{"compound": "Hf₂W", "space_group": "Cmmm, no. 65", "system": "uniaxially strained by +2.4% along [010]", "method": "DFT (PBEsol)", "lattice parameter along the a axis [Å]": 3.257, "b [Å]": 14.74, "unit cell dimension c [Å]": 4.785, "ρ [g cm⁻³]": 15.63, "average nearest-neighbor distance [Å]": 2.810, "distance from tungsten to the closest atom in its first coordination shell [Å]": 2.637}